DFT results

formula	space group	theory	remark	mean clamped-ion dielectric constant	long-wavelength index of refraction (isotropic average)
MgCdSe2	Pc	r2SCAN+D4	-	5.588	2.364
Zn2PtO4	Cmmm	LDA	doubtful	5.453	2.335